First-principles data

When PdAu6Sn (P-6m2) is calculated with DFT-r2SCAN, the mean Pd Bader volume is 16.0 Å^3, the mean Au Bader volume is 18.4 Å^3 and the mean Sn Bader volume is 16.1 Å^3.
When BaFe2F8 (C2) is calculated with r2SCAN+U, the magnetization M is 0.00 μB/atom.
We ran r2SCAN+rVV10 on Tl2CeAg2Te4 (C2/m) and found that its DOS effective mass md* of the conduction band is 22 m_0, its 300 K effective density of conduction-band states NC is 2.5e+21 per cm³, its spacing of the two lowest CBs is 0.01 eV, its hole effective mass is 0.77 m_0, its mh* (DOS) is 1.2 m_0 and its effective density of states for holes at T = 300 K is 3.4e+19 per cm³.
We ran r2SCAN+rVV10 shifted to the HSE06 gap on Rb4Y3SbS8 (R-3m) and found that its E_onset (direct absorption, α = 1/μm) is 3.06 eV, its calculated excess of the optical onset over the energy gap is 0.41 eV, its E_onset (direct absorption, α = 10/μm) is 3.28 eV, its α_dir(589 nm) is 0.00 per μm and its theoretical maximum power conversion efficiency of a 0.5 μm thick solar cell from direct absorption is 3.3 %.
When Sc2FeGa (P4/mmm) is calculated with DFT-r2SCAN, the DOS at EF is 0.72 per eV per atom.
We ran DFT-r2SCAN on Y6P3TeSe2 (C2/m) and found that its formation energy from the elements is -1.95 eV per atom.
When NaMgBi (P4/nmm) is calculated with r2SCAN+rVV10, the formation energy from the elements is -0.52 eV per atom.
We ran DFT-r2SCAN on NbVS2 (Pnma) and found that its largest on-site spin moment (sphere-integrated) is 1.34 μ_B.